Computed values

Cleavage on the (310) plane of Cu in Fm-3m (cut between atomic planes 0.56 Å apart) was studied in DFT-r2SCAN, where its unrelaxed separation energy at an opening displacement of 0.15 Å equals 0.098 J/m2, its unrelaxed separation energy at an opening displacement of 0.3 Å equals 0.337 J/m2, its unrelaxed separation energy at an opening displacement of 0.45 Å equals 0.648 J/m2, its unrelaxed separation energy at an opening displacement of 0.6 Å equals 0.990 J/m2, its unrelaxed separation energy at an opening displacement of 0.8 Å equals 1.444 J/m2 and its unrelaxed separation energy at an opening displacement of 1.05 Å equals 1.963 J/m2.

Within r2SCAN+rVV10, cleavage fracture on (0001) planes in tungsten diselenide in P6₃/mmc, No. 194 (2H structure, cleaved at a 3.25 Å interplanar gap, exposing selenium on both faces) is found to have an unrelaxed separation energy at an opening displacement of 0.15 Å of 0.007 J/m2, an unrelaxed separation energy at an opening displacement of 0.3 Å of 0.024 J/m2, an unrelaxed separation energy at an opening displacement of 0.45 Å of 0.047 J/m2, an unrelaxed separation energy at an opening displacement of 0.6 Å of 0.072 J/m2, an unrelaxed separation energy at an opening displacement of 0.7 Å of 0.089 J/m2 and an unrelaxed separation energy at an opening displacement of 0.8 Å of 0.106 J/m2.

(111) cleavage through a layer of substitutional Ga on Al sites in aluminum in Fm3̄m, No. 225 (Ga areal density 3.63 nm⁻², i.e. 1 per 4 in-plane primitive cells, uncharged cell, interlayer spacing 2.30 Å at the cut) was studied in DFT-r2SCAN, where its unrelaxed separation energy at an opening displacement of 0.25 Å equals 0.158 J/m2, its unrelaxed separation energy at an opening displacement of 0.45 Å equals 0.391 J/m2, its unrelaxed separation energy at an opening displacement of 0.65 Å equals 0.633 J/m2, its unrelaxed separation energy at an opening displacement of 0.9 Å equals 0.895 J/m2, its unrelaxed separation energy at an opening displacement of 1.4 Å equals 1.262 J/m2 and its unrelaxed separation energy at an opening displacement of 2.2 Å equals 1.550 J/m2.

Within DFT-r2SCAN, decohesion at a (101̄0) layer of interstitial hydrogen atoms in aluminum nitride in P6₃mc, No. 186 (wurtzite-type, 1 H per planar primitive cell (6.47 at./nm²), electrically neutral cell, fracture through the 1.79 Å gap between atomic planes, Al and N in the outermost layer of each face) is found to have an unrelaxed separation energy at an opening displacement of 0.25 Å of 0.507 J/m2, an unrelaxed separation energy at an opening displacement of 0.45 Å of 1.237 J/m2, an unrelaxed separation energy at an opening displacement of 0.65 Å of 1.979 J/m2, an unrelaxed separation energy at an opening displacement of 0.9 Å of 2.781 J/m2, an unrelaxed separation energy at an opening displacement of 1.4 Å of 3.846 J/m2 and an unrelaxed separation energy at an opening displacement of 2.2 Å of 4.528 J/m2.

Cleavage fracture on (101) planes in magnesium fluoride in P4₂/mnm, No. 136 (rutile-type, interlayer spacing 1.00 Å at the cleavage plane, F as the top layer of each surface) was studied in DFT-r2SCAN, where its unrelaxed separation energy at an opening displacement of 1.05 Å equals 1.455 J/m2, its unrelaxed separation energy at an opening displacement of 1.4 Å equals 1.734 J/m2, its unrelaxed separation energy at an opening displacement of 1.9 Å equals 1.953 J/m2, its unrelaxed separation energy at an opening displacement of 2.6 Å equals 2.079 J/m2, its unrelaxed separation energy at an opening displacement of 3.6 Å equals 2.131 J/m2 and its unrelaxed cleavage energy at full separation equals 2.148 J/m2.

Within DFT-r2SCAN, cleavage on the (0001) plane of Ni2Al3 in P-3m1 (D513 structure, cut between atomic planes 1.44 Å apart, with Al outermost on both sides) is found to have an unrelaxed separation energy at an opening displacement of 1.4 Å of 2.728 J/m2, an unrelaxed separation energy at an opening displacement of 1.9 Å of 3.405 J/m2, an unrelaxed separation energy at an opening displacement of 2.6 Å of 3.700 J/m2, an unrelaxed separation energy at an opening displacement of 3.6 Å of 3.802 J/m2 and an unrelaxed cleavage energy at full separation of 3.811 J/m2.

(111) cleavage through a layer of substitutional As on Si sites in silicon in Fd3̄m, No. 227 (As areal density 1.95 nm⁻², i.e. 1 per 4 in-plane primitive cells, uncharged cell, interlayer spacing 2.36 Å at the cut) was studied in DFT-r2SCAN, where its unrelaxed separation energy at an opening displacement of 0.25 Å equals 0.235 J/m2, its unrelaxed separation energy at an opening displacement of 0.45 Å equals 0.591 J/m2, its unrelaxed separation energy at an opening displacement of 0.53 Å equals 0.744 J/m2, its unrelaxed separation energy at an opening displacement of 0.65 Å equals 0.972 J/m2, its unrelaxed separation energy at an opening displacement of 0.9 Å equals 1.407 J/m2 and its unrelaxed separation energy at an opening displacement of 1.4 Å equals 2.110 J/m2.

Within DFT-r2SCAN, cleavage fracture on (110) planes in silicon carbide in F4̄3m, No. 216 (cleavage across an interplanar gap of 1.54 Å, exposing Si and C atoms on each side) is found to have an unrelaxed separation energy at an opening displacement of 0.15 Å of 0.258 J/m2, an unrelaxed separation energy at an opening displacement of 0.3 Å of 0.873 J/m2, an unrelaxed separation energy at an opening displacement of 0.45 Å of 1.668 J/m2, an unrelaxed separation energy at an opening displacement of 0.6 Å of 2.529 J/m2, an unrelaxed separation energy at an opening displacement of 0.8 Å of 3.660 J/m2 and an unrelaxed separation energy at an opening displacement of 1.05 Å of 4.919 J/m2.

Within DFT-r2SCAN, decohesion at a (101̄0) layer of interstitial hydrogen atoms in silicon nitride in P6₃/m, No. 176 (β-Si₃N₄ structure, H areal density 9.06 nm⁻² (2 per primitive 2D cell), charge-neutral cell, cleaved at an interlayer spacing of 1.24 Å, both surfaces Si-terminated) is found to have an unrelaxed separation energy at an opening displacement of 0.25 Å of 0.353 J/m2, an unrelaxed separation energy at an opening displacement of 0.45 Å of 0.874 J/m2, an unrelaxed separation energy at an opening displacement of 0.5 Å of 1.013 J/m2, an unrelaxed separation energy at an opening displacement of 0.65 Å of 1.427 J/m2, an unrelaxed separation energy at an opening displacement of 0.9 Å of 2.067 J/m2 and an unrelaxed separation energy at an opening displacement of 1.4 Å of 2.703 J/m2.

Within DFT-PBEsol, cleavage through a sheet of interstitial H in the (0001) plane of Co in P63/mmc (6.37 H per nm² or 1 per 3 primitive cells of the plane, neutral cell, cut between atomic planes 1.98 Å apart) is found to have an unrelaxed separation energy at an opening displacement of 0.25 Å of 0.404 J/m2, an unrelaxed separation energy at an opening displacement of 0.45 Å of 1.031 J/m2, an unrelaxed separation energy at an opening displacement of 0.52 Å of 1.268 J/m2, an unrelaxed separation energy at an opening displacement of 0.65 Å of 1.704 J/m2, an unrelaxed separation energy at an opening displacement of 0.9 Å of 2.468 J/m2 and an unrelaxed separation energy at an opening displacement of 1.4 Å of 3.529 J/m2.

(110) cleavage through a layer of substitutional Cu on Fe sites in iron in Im3̄m, No. 229 (Cu areal density 4.55 nm⁻², i.e. 1 per 4 in-plane primitive cells, uncharged cell, interlayer spacing 1.97 Å at the cut) was studied in DFT-PBEsol, where its unrelaxed separation energy at an opening displacement of 2.2 Å equals 4.923 J/m2 and its unrelaxed cleavage energy at full separation equals 5.396 J/m2.

Within DFT-r2SCAN, cleavage fracture on (110) planes in gallium antimonide in F4̄3m, No. 216 (cleavage across an interplanar gap of 2.17 Å, exposing Ga and Sb atoms on each side) is found to have an unrelaxed separation energy at an opening displacement of 0.15 Å of 0.048 J/m2, an unrelaxed separation energy at an opening displacement of 0.3 Å of 0.166 J/m2, an unrelaxed separation energy at an opening displacement of 0.45 Å of 0.328 J/m2, an unrelaxed separation energy at an opening displacement of 0.6 Å of 0.509 J/m2, an unrelaxed separation energy at an opening displacement of 0.68 Å of 0.609 J/m2 and an unrelaxed separation energy at an opening displacement of 0.8 Å of 0.757 J/m2.

Cleavage fracture on (103) planes in molybdenum disilicide in I4/mmm, No. 139 (C11b structure, cleaved between layers 2.00 Å apart, both surfaces terminated by Mo and Si) was studied in DFT-r2SCAN (remark: r2SCAN probably overstates the clean faces' magnetism), where its unrelaxed separation energy at an opening displacement of 1.05 Å equals 3.577 J/m2, its unrelaxed separation energy at an opening displacement of 1.4 Å equals 4.271 J/m2, its unrelaxed separation energy at an opening displacement of 1.9 Å equals 4.697 J/m2, its unrelaxed separation energy at an opening displacement of 2.6 Å equals 4.925 J/m2, its unrelaxed separation energy at an opening displacement of 3.6 Å equals 5.036 J/m2 and its unrelaxed cleavage energy at full separation equals 5.076 J/m2.

Cleavage fracture on (311) planes in titanium mononitride in Fm3̄m, No. 225 (cleaved between atomic layers 0.64 Å apart, one surface N-terminated and the other Ti-terminated) was studied in DFT-r2SCAN (remark: r2SCAN probably overstates the clean faces' magnetism), where its unrelaxed separation energy at an opening displacement of 1.05 Å equals 3.813 J/m2, its unrelaxed separation energy at an opening displacement of 1.4 Å equals 4.819 J/m2, its unrelaxed separation energy at an opening displacement of 1.9 Å equals 5.771 J/m2, its unrelaxed separation energy at an opening displacement of 2.6 Å equals 6.404 J/m2, its unrelaxed separation energy at an opening displacement of 3.6 Å equals 6.712 J/m2 and its unrelaxed cleavage energy at full separation equals 6.846 J/m2.

(0001) cleavage through a layer of substitutional Al on Ru sites in ruthenium metal in P6₃/mmc, No. 194 (Al areal density 3.95 nm⁻², i.e. 1 per 4 in-plane primitive cells, uncharged cell, interlayer spacing 2.13 Å at the cut) was studied in DFT-r2SCAN, where its unrelaxed separation energy at an opening displacement of 2.2 Å equals 4.876 J/m2 and its unrelaxed cleavage energy at full separation equals 5.325 J/m2.

Cleavage fracture on (111) planes in ruthenium monosilicide in Pm3̄m, No. 221 (cleaved between atomic layers 0.84 Å apart, one surface Ru-terminated and the other Si-terminated) was studied in DFT-r2SCAN, where its unrelaxed separation energy at an opening displacement of 0.15 Å equals 0.155 J/m2, its unrelaxed separation energy at an opening displacement of 0.3 Å equals 0.516 J/m2, its unrelaxed separation energy at an opening displacement of 0.45 Å equals 0.971 J/m2, its unrelaxed separation energy at an opening displacement of 0.6 Å equals 1.442 J/m2, its unrelaxed separation energy at an opening displacement of 0.8 Å equals 2.016 J/m2 and its unrelaxed separation energy at an opening displacement of 1.05 Å equals 2.637 J/m2.

Cleavage fracture on (001) planes in titanium aluminide in P4/mmm, No. 123 (L10-ordered, one face Ti-terminated and the other Al-terminated, cut across a 2.03 Å interplanar gap) was studied in DFT-r2SCAN (remark: r2SCAN probably overstates the clean faces' magnetism), where its unrelaxed separation energy at an opening displacement of 0.15 Å equals 0.078 J/m2, its unrelaxed separation energy at an opening displacement of 0.3 Å equals 0.278 J/m2, its unrelaxed separation energy at an opening displacement of 0.45 Å equals 0.512 J/m2, its unrelaxed separation energy at an opening displacement of 0.6 Å equals 0.851 J/m2, its unrelaxed separation energy at an opening displacement of 0.8 Å equals 1.346 J/m2 and its unrelaxed separation energy at an opening displacement of 1.05 Å equals 1.965 J/m2.

Within DFT-r2SCAN, cleavage on the (10-10) plane of Be in P63/mmc (cut between atomic planes 1.31 Å apart) is found to have an unrelaxed separation energy at an opening displacement of 1.05 Å of 2.868 J/m2, an unrelaxed separation energy at an opening displacement of 1.4 Å of 3.422 J/m2, an unrelaxed separation energy at an opening displacement of 1.9 Å of 3.752 J/m2, an unrelaxed separation energy at an opening displacement of 2.6 Å of 3.945 J/m2, an unrelaxed separation energy at an opening displacement of 3.6 Å of 4.058 J/m2 and an unrelaxed cleavage energy at full separation of 4.098 J/m2.

Within DFT-r2SCAN, cleavage fracture on (100) planes in tantalum monocarbide in Fm3̄m, No. 225 (cleavage across an interplanar gap of 2.23 Å, exposing Ta and C atoms on each side) is found to have an unrelaxed separation energy at an opening displacement of 0.15 Å of 0.211 J/m2, an unrelaxed separation energy at an opening displacement of 0.3 Å of 0.683 J/m2, an unrelaxed separation energy at an opening displacement of 0.39 Å of 1.012 J/m2, an unrelaxed separation energy at an opening displacement of 0.45 Å of 1.232 J/m2, an unrelaxed separation energy at an opening displacement of 0.6 Å of 1.758 J/m2 and an unrelaxed separation energy at an opening displacement of 0.8 Å of 2.365 J/m2.

Within DFT-r2SCAN, cleavage fracture on (110) planes in table salt in Fm3̄m, No. 225 (cleavage across an interplanar gap of 1.98 Å, exposing Na and Cl atoms on each side) is found to have an unrelaxed separation energy at an opening displacement of 0.15 Å of 0.018 J/m2, an unrelaxed separation energy at an opening displacement of 0.3 Å of 0.068 J/m2, an unrelaxed separation energy at an opening displacement of 0.45 Å of 0.131 J/m2, an unrelaxed separation energy at an opening displacement of 0.54 Å of 0.173 J/m2, an unrelaxed separation energy at an opening displacement of 0.6 Å of 0.204 J/m2 and an unrelaxed separation energy at an opening displacement of 0.8 Å of 0.301 J/m2.